HSE06 predicts that Ag2AsS2 in Pc, no. 7 has a calculated band gap of 1.32 eV.
r2SCAN gives Sc2IrIn in P4/mmm, no. 123 a density of 8.42 g/cm³, an energy above competing phases of 9 meV/atom, a cohesive energy of 5.23 eV/atom and a states at Fermi level of 0.51 per eV per atom.
r²SCAN, of the electrons alone, at long wavelengths predicts that CaRh2O4 in Pnma, no. 62 has a birefringence of 0.180 and a refractive index of 2.804.
r2SCAN predicts that LiTlPbO4 in Imma, no. 74 has a lattice thermal conductivity along a at 300 K by the Boltzmann equation in r2SCAN of 3.70 W/(m K), a lattice thermal conductivity along b at 300 K by the Boltzmann equation in r2SCAN of 2.90 W/(m K), a lattice thermal conductivity along c at 300 K by the Boltzmann equation in r2SCAN of 3.07 W/(m K), a free path beyond which half of the heat is carried at 300 K by the Boltzmann equation in r2SCAN of 12.1 nm, a mean lattice thermal conductivity with one isotope of each element at 300 K by the Boltzmann equation in r2SCAN of 3.23 W/(m K) and a share of the heat-carrying phonons' scattering that is by four-phonon collisions at 300 K by the Boltzmann equation in r2SCAN of 13.5 %.
r²SCAN+rVV10 predicts that Tl2Ca3I8 in R-3m, no. 166 has a density of 4.49 g/cm³, an energy above competing phases of 32 meV/atom and a cohesive energy of 3.22 eV/atom.
r2SCAN predicts that hexagonal dicobalt germanide in P6_3/mmc, no. 194 has a chroma C* of 5, a lightness L* of 76.1, a redness a* of 2, a yellowness b* of 5, a least plasma energy over polarisations of 1.86 eV and a ratio of the second-greatest to the greatest of the three principal plasma energies of 0.79.
r2SCAN gives Ac6OsO12 in R-3, no. 148 a density of 8.66 g/cm³, an energy above competing phases of 12 meV/atom and a cohesive energy of 6.47 eV/atom.
G0W0 with spin-orbit coupling predicts that Sr3InP3 in Pnma has a calculated band gap of 1.73 eV.
a thermal average over PBEsol's bands (fitted to HSE06's, with spin-orbit coupling) gives wurtsalt ZnZrN2 a holes' conductivity mass on HSE06's bands of 0.654 mₑ.
r²SCAN+U predicts that the (110) surface plane of MgNiAs2O7 in P2_1/c, no. 14 has a surface energy of 0.77 J/m².
r²SCAN, of the electrons alone, at long wavelengths predicts that CdSiN2 in I-42d, no. 122 has a refractive index of 2.313 and a birefringence of 0.063.
r2SCAN predicts that MgNi3Si2 in P6_3/mmc, no. 194 has a phonon-limited resistivity at 300 K along the best direction in r2SCAN of 8.43 μΩ cm.
r2SCAN gives TiNiSi-type YPdAl a width of the hyperbolic range of photon energy of 0.00 eV, a chroma C* of 4, a lightness L* of 79.8, a redness a* of 0.00, a yellowness b* of 4 and a least plasma energy over polarisations of 2.81 eV.
HSE06 gives chalcopyrite BeSnAs2 a net magnetic moment of 0.00 μB per atom.
r2SCAN gives dmitryivanovite (monocalcium aluminate) a static dielectric constant of 9.4.
r²SCAN, with independent particles gives CaIn5O8 in F-43m, no. 216 a film's extinction coefficient k at 365 nm of 0.09 and a film's refractive index n at 365 nm of 1.90.